DFT results

Formula	Symmetry	Theory	Remark	ΔH<sub>mix</sub> relative to MgCdIn<sub>4</sub>S<sub>8</sub> (F-43m) and MgCdAl<sub>4</sub>S<sub>8</sub> (F-43m) [meV per atom]
MgCdAl2In2S8	Imm2	LAK	doubtful: it includes the strain energy of another functional's geometry	21.99